Simulation summary

Within PET-OMAD-S (machine-learned potential), Al3Mo5 (space group Imm2) is found to have an energy of formation of -0.04 eV/atom.
thoreaulite (SnTa₂O₆) was studied in r2SCAN, where its energy of formation equals -2.77 eV/atom.
Mg2Ni3As (space group R-3m) was studied in LDA (remark: doubtful: it includes the strain energy of another functional's geometry), where its energy of formation equals -0.41 eV/atom.
Within PET-MAD-S 1.6 (machine-learned potential), K₂AuGaF₆ (space group C2/m, no. 12) is found to have an energy of formation of -2.54 eV/atom.
Within revTPSS, RbKMgSnTe₄ (space group P422, no. 89) (remark: doubtful: it includes the strain energy of another functional's geometry) is found to have an energy of formation of -0.80 eV/atom.
H₈P₂ClF (space group F4̄3m, no. 216) was studied in PBEsol, where its energy of formation equals -0.34 eV/atom.
CuAgHgSiSe₂Te₂ (space group C2, no. 5) was studied in r2SCAN, where its energy of formation equals -0.23 eV/atom.
Within SevenNet-0 (machine-learned potential), Mg₃LuTi₂N₃O₃ (space group C2/m, no. 12) is found to have an energy of formation of -2.05 eV/atom.
Within HSE06, NiAuAg3In (space group P-6m2) (remark: doubtful: it includes the strain energy of another functional's geometry) is found to have an energy of formation of 0.02 eV/atom.
Within r²SCAN+D3(BJ), C₈H₁₀N₂Se₆ (space group P1, no. 1) (remark: doubtful: it includes the strain energy of another functional's geometry) is found to have an energy of formation of 0.16 eV/atom.
W₂Se₃Te (space group P3m1, no. 156) was studied in rev-vdW-DF2, where its energy of formation equals -0.40 eV/atom.
Within SCAN+rVV10, PdPt7Sn (space group Imm2) is found to have an energy of formation of -0.18 eV/atom.